Simulation summary

ωB97M-V//ωB97X-D3(BJ) predicts that the gas-phase reaction CH3C(O)OH + SiH(NH2)3 → H2 + Si(NH2)3(OC(O)(CH3)) (second reactant: a molecular model of a hydride on nitride; surface modeled: silicon nitride) (remark: not checked against measurements) has an enthalpy barrier at 298 K with respect to the free reactants on the singlet potential energy surface of 68.6 kJ/mol.